Calculations on an O atom (neighbours Zn at 1.92 Å (which has 4 O), Ga at 1.99 Å (5 O), In at 2.05 Å (4 O), Zn at 2.14 Å (5 O); 1.76 Å from the defect) at an O vacancy (charge +2; the missing O was bonded to 2 In and 2 Zn; nearest metals Zn at 1.6 Å, Zn at 1.9 Å, In at 2.5 Å, In at 2.6 Å and Ga at 3.0 Å) in amorphous phase of InGaZnO$_4$ (270 K/ps quench) with r2SCAN ΔSCF (remark: not checked against measurements; a learned potential made the glass; includes a lasting rearrangement of the glass; without the cell's charged background, about 0.2 eV higher per unit of positive charge) yield a core-level O 1s binding-energy shift (relative to its element's mean in the defect-free film) of 0.32 eV.